| formula | system | method | remark | deuterium kinetic isotope effect (kH/kD) on the forward rate constant at 125 °C | deuterium kinetic isotope effect (kH/kD) on the forward rate constant at 400 °C | KIE (kH/kD) of the reverse reaction at 125 °C | KIE (kH/kD) of the reverse reaction at 400 °C |
|---|---|---|---|---|---|---|---|
| threefold-coordinated Si atom with one dangling bond and three Si neighbours, near the interface between SiO₂ and Si(001) | 0.7 Å into the Si from interface 2, total charge 0, reaction: Si• + H2 → Si-H + H | r²SCAN + harmonic transition-state theory | one path at one site in one model; the released atom ends up bonded, not free; an end point may not be fully relaxed; more than one step, with one saddle converged; only H's modes are counted; no tunnelling; the same calculation in HSE06 missed its lab check | 4.4 | 2.8 | 4.2 | 2.3 |
| trivalent Ge center back-bonded to two Ge atoms and one O atom near the Ge(001)/GeO₂ interface | 0.9 Å into the Ge from interface 1, total charge -1, reaction: Ge-H + H in a bond of the channel → bare Ge + H2 | r²SCAN + harmonic transition-state theory | one path at one site in one model; the bonds that change differ from those named; only H's modes are counted; no tunnelling; not checked against measurements | 3.1 | 2.1 | 3.5 | 2.6 |
| an O vacancy near the interface of amorphous SiO2 on amorphous InGaZnO4 | 5.9 Å into the amorphous SiO2 from interface 2, total charge 0, reaction: Si-Si + H2 → Si-H + H-Si | r²SCAN + harmonic transition-state theory | one path at one site in one model; may include a change elsewhere in the stack; only H's modes are counted; no tunnelling; not checked against measurements | 1.6 | 1.8 | 2.8 | 2.0 |
| a Si dangling bond (backed by three O) near the interface of SiO2 on Si0.75Ge0.25(001) strained to Si | 3.6 Å into the amorphous SiO2 from interface 2, total charge 0, reaction: Si-H + H′2 → Si-H′ + HH′ | r²SCAN + harmonic transition-state theory | one path at one site in one model; only H's modes are counted; no tunnelling; the same calculation in HSE06 missed its lab check | 2.0 | 2.0 | 1.7 | 1.9 |
| Si dangling bond backed by three C near the nitrided SiO₂/4H-SiC interface on the polar faces | 0.7 Å into the 4H-SiC from interface 1, the Si face, (0001), of 4H-SiC against nitrided SiO2, total charge 0, reaction: Si-H + H2O → Si-OH + H2 | r²SCAN + harmonic transition-state theory | one path at one site in one model; only H's modes are counted, with one too many at the saddle; no tunnelling; not checked against measurements | 1.3 | 1.2 | 0.4 | 0.8 |